1. ordered W0.5Mo0.5SiC2 (P3m1), (11-20) facet, 6.2-Å-thick slab: DFT (r2SCAN) surface energy per unit area 2.15 J/m2